Computed values

Crystal	Case	Method	Remark	Quadrupole coupling C_Q of ¹⁷O [MHz]
amorphous InGaZnO4 (a-InGaZnO4)	O atom (bonded to 1 Ga and 3 Zn; 2.66 Å from the defect) at an O vacancy (charge 0; the missing O was bonded to 2 In and 1 Zn; nearest metals Zn at 1.7 Å, In at 1.8 Å, In at 2.2 Å, Zn at 2.7 Å and Zn at 3.1 Å)	HSE06 on r2SCAN geometries	such values missed their lab check; a learned potential made the glass	1.85